Calculated properties

- Al₇BZr₄ (P-6m2): r2SCAN meta-GGA ρ_calc 4.545 g/cm3, mean nearest-neighbour (NN) spacing 2.508 Å, a-axis length 8.356 Å, unit-cell parameter c 3.411 Å, mean separation ⟨d⟩ between boron and its 3 closest neighbors 2.227 Å, mean separation ⟨d⟩ between aluminum and its 3 closest neighbors 2.443 Å
- AgAlSe₂ (Pmn2₁): r2SCAN meta-GGA ρ_calc 4.881 g/cm3, mean nearest-neighbour (NN) spacing 2.404 Å, a-axis length 4.052 Å, cell length b 8.396 Å, unit-cell parameter c 5.855 Å, mean separation ⟨d⟩ between selenium and its 4 closest neighbors 2.538 Å; vs measured: AgAlSe2 (chalcopyrite, I-42d): density 5.07 g/cm³ (X-ray)
- Zr2WAu (Fm-3m): r2SCAN meta-GGA ρ_calc 12.24 g/cm3, mean nearest-neighbour (NN) spacing 2.917 Å, a-axis length 6.737 Å, mean bond length between the W site and its 8 nearest neighbours 2.917 Å
- Ga₂MgS₂SeTe (P1): r2SCAN meta-GGA ρ_calc 4.024 g/cm3, mean nearest-neighbour (NN) spacing 2.384 Å, a-axis length 5.672 Å, cell length b 5.919 Å, unit-cell parameter c 6.596 Å, mean separation ⟨d⟩ between selenium and its 3 closest neighbors 2.476 Å
- SrYAl2Ga2 (Imm2): r2SCAN meta-GGA ρ_calc 4.853 g/cm3, mean nearest-neighbour (NN) spacing 2.951 Å, a-axis length 5.561 Å, cell length b 5.737 Å, unit-cell parameter c 7.936 Å, mean separation ⟨d⟩ between aluminum and its 6 closest neighbors 2.804 Å
- B₂GaInN₅Sc (Cm): r2SCAN meta-GGA ρ_calc 5.323 g/cm3, mean nearest-neighbour (NN) spacing 1.732 Å, a-axis length 15.16 Å, cell length b 3.002 Å, unit-cell parameter c 4.566 Å, conventional-cell β 105.3 deg
- BaCuLaS₄ (I4mm): r2SCAN meta-GGA ρ_calc 4.929 g/cm3, mean nearest-neighbour (NN) spacing 2.638 Å, a-axis length 4.322 Å, unit-cell parameter c 16.88 Å, mean first-shell distance ⟨R⟩ for the S site 2.528 Å
- Ba2Ca6Zn3Ag (I4mm): r2SCAN meta-GGA ρ_calc 3.412 g/cm3, mean nearest-neighbour (NN) spacing 3.223 Å, a-axis length 5.390 Å, unit-cell parameter c 27.45 Å, mean separation ⟨d⟩ between zinc and its 8 closest neighbors 3.270 Å, mean separation ⟨d⟩ between silver and its 8 closest neighbors 3.216 Å
- BaAu2SnS2Se2 (C2): DFT (PBEsol) ρ_calc 6.769 g/cm3, mean nearest-neighbour (NN) spacing 2.487 Å, a-axis length 10.44 Å, cell length b 7.773 Å, unit-cell parameter c 6.672 Å, conventional-cell β 127.8 deg
- CeHI2 (P63/mmc): rVV10 ρ_calc 5.628 g/cm3, mean nearest-neighbour (NN) spacing 2.836 Å, a-axis length 4.173 Å, unit-cell parameter c 15.45 Å, mean bond length between the Ce site and its 3 nearest neighbours 2.409 Å
- Ge₂InS₄ScSe (Cm): DFT (PBEsol) ρ_calc 4.426 g/cm3, mean nearest-neighbour (NN) spacing 2.517 Å, a-axis length 11.97 Å, cell length b 5.352 Å, unit-cell parameter c 8.377 Å, conventional-cell β 134.3 deg
- ordered AlP₀.₂₅As₀.₅Sb₀.₂₅ (P-4m2): r2SCAN meta-GGA ρ_calc 3.584 g/cm3, mean nearest-neighbour (NN) spacing 2.468 Å, a-axis length 4.069 Å, unit-cell parameter c 11.49 Å, mean bond length between the Al site and its 4 nearest neighbours 2.492 Å
- Pd2NiRu5 (I4/mmm): r2SCAN meta-GGA ρ_calc 11.94 g/cm3, mean nearest-neighbour (NN) spacing 2.626 Å, a-axis length 3.747 Å, unit-cell parameter c 15.39 Å, mean bond length between the Pd site and its 12 nearest neighbours 2.722 Å
- La3Y3Mg2InAl3 (Imm2): r2SCAN meta-GGA ρ_calc 4.728 g/cm3, mean nearest-neighbour (NN) spacing 3.245 Å, a-axis length 5.358 Å, cell length b 16.09 Å, unit-cell parameter c 7.561 Å, mean separation ⟨d⟩ between indium and its 8 closest neighbors 3.264 Å
- CoMn₄PdTa₆ (I4/mmm): r2SCAN meta-GGA ρ_calc 13.91 g/cm3, mean nearest-neighbour (NN) spacing 2.642 Å, a-axis length 4.309 Å, unit-cell parameter c 18.91 Å, mean first-shell distance ⟨R⟩ for the Ta site 2.780 Å
- zinc blende MgS: r2SCAN meta-GGA ρ_calc 2.063 g/cm3, mean nearest-neighbour (NN) spacing 2.452 Å, a-axis length 5.662 Å, mean bond length between the S site and its 4 nearest neighbours 2.452 Å; vs measured: a = 5.62 Å (zincblende); MgS (cubic, Fm-3m): density 2.68 g/cm³ (298 K)
- Cl₂F₄K₂S (I4/m): DFT (PBEsol) ρ_calc 2.208 g/cm3, mean nearest-neighbour (NN) spacing 2.133 Å, a-axis length 6.625 Å, unit-cell parameter c 8.813 Å, mean bond length between the K site and its 4 nearest neighbours 2.659 Å
- Al₂BaO₉Sr₂Zr (P-3m1): r2SCAN meta-GGA ρ_calc 5.416 g/cm3, mean nearest-neighbour (NN) spacing 2.091 Å, a-axis length 5.575 Å, unit-cell parameter c 6.854 Å, mean separation ⟨d⟩ between strontium and its 12 closest neighbors 2.790 Å, mean separation ⟨d⟩ between barium and its 12 closest neighbors 2.796 Å
- Cu₃Sc₂Ti (Cmmm): r2SCAN meta-GGA ρ_calc 5.654 g/cm3, mean nearest-neighbour (NN) spacing 2.693 Å, a-axis length 4.509 Å, cell length b 13.52 Å, unit-cell parameter c 3.166 Å, mean first-shell distance ⟨R⟩ for the Cu site 2.890 Å
- RhZn₇ (Fm-3m): r2SCAN meta-GGA ρ_calc 8.488 g/cm3, mean nearest-neighbour (NN) spacing 2.686 Å, a-axis length 7.598 Å, mean bond length between the Zn site and its 12 nearest neighbours 2.686 Å
- InAl3AsBi3 (Amm2): r2SCAN meta-GGA ρ_calc 5.974 g/cm3, mean nearest-neighbour (NN) spacing 2.635 Å, a-axis length 4.468 Å, cell length b 8.868 Å, unit-cell parameter c 12.60 Å, mean bond length between the Bi site and its 4 nearest neighbours 2.768 Å
- CoMnNi₅Pt (P4/mmm): r2SCAN meta-GGA ρ_calc 10.78 g/cm3, mean nearest-neighbour (NN) spacing 2.529 Å, a-axis length 3.578 Å, unit-cell parameter c 7.248 Å, mean bond length between the Mn site and its 12 nearest neighbours 2.530 Å
- ordered AlP₀.₂Sb₀.₈ (Imm2): r2SCAN meta-GGA ρ_calc 3.953 g/cm3, mean nearest-neighbour (NN) spacing 2.556 Å, a-axis length 4.267 Å, cell length b 21.37 Å, unit-cell parameter c 6.017 Å, mean bond length between the Al site and its 4 nearest neighbours 2.616 Å
- ordered Al₀.₂₅Ga₀.₇₅As₀.₂₅Sb₀.₇₅ (Pmm2): HSE06 hybrid DFT ρ_calc 5.128 g/cm3, mean nearest-neighbour (NN) spacing 2.566 Å, a-axis length 4.266 Å, cell length b 8.539 Å, unit-cell parameter c 6.013 Å, mean separation ⟨d⟩ between gallium and its 4 closest neighbors 2.620 Å
- AsCaN₄P (Cc): r2SCAN meta-GGA ρ_calc 3.793 g/cm3, mean nearest-neighbour (NN) spacing 1.776 Å, a-axis length 7.139 Å, cell length b 11.90 Å, unit-cell parameter c 5.368 Å, conventional-cell β 129.1 deg
- Cu₂I₅Rb₃ (Immm): HSE06 hybrid DFT ρ_calc 4.400 g/cm3, mean nearest-neighbour (NN) spacing 3.058 Å, a-axis length 4.513 Å, cell length b 6.549 Å, unit-cell parameter c 25.99 Å, mean separation ⟨d⟩ between copper and its 5 closest neighbors 2.885 Å
- AgScSn (Amm2): r2SCAN meta-GGA ρ_calc 7.189 g/cm3, mean nearest-neighbour (NN) spacing 2.861 Å, a-axis length 3.286 Å, cell length b 4.700 Å, unit-cell parameter c 8.122 Å, mean bond length between the Sn site and its 10 nearest neighbours 3.043 Å
- Cs₂O₂Zn (I4/mmm): r2SCAN meta-GGA ρ_calc 4.470 g/cm3, mean nearest-neighbour (NN) spacing 2.230 Å, a-axis length 4.414 Å, unit-cell parameter c 13.85 Å, mean bond length between the Cs site and its 5 nearest neighbours 3.115 Å
- O₂Se (Ama2): DFT (PBEsol) ρ_calc 4.136 g/cm3, mean nearest-neighbour (NN) spacing 1.704 Å, a-axis length 5.105 Å, cell length b 7.336 Å, unit-cell parameter c 4.759 Å, mean bond length between the Se site and its 3 nearest neighbours 1.762 Å; vs measured: O2Se (downeyite, P42/mbc): density 4.161 g/cm³ (X-ray)
- Mo₄Re₂TaTi (R-3m): r2SCAN meta-GGA ρ_calc 13.13 g/cm3, mean nearest-neighbour (NN) spacing 2.704 Å, a-axis length 4.450 Å, unit-cell parameter c 21.79 Å, mean bond length between the Re site and its 8 nearest neighbours 2.725 Å
- AgCuIn₂ (I4/mmm): r2SCAN meta-GGA ρ_calc 8.860 g/cm3, mean nearest-neighbour (NN) spacing 2.951 Å, a-axis length 4.328 Å, unit-cell parameter c 8.025 Å, mean bond length between the In site and its 12 nearest neighbours 2.987 Å
- CuRuScZr (P4mm): r2SCAN meta-GGA ρ_calc 7.299 g/cm3, mean nearest-neighbour (NN) spacing 2.788 Å, a-axis length 3.248 Å, unit-cell parameter c 6.487 Å, mean bond length between the Cu site and its 8 nearest neighbours 2.829 Å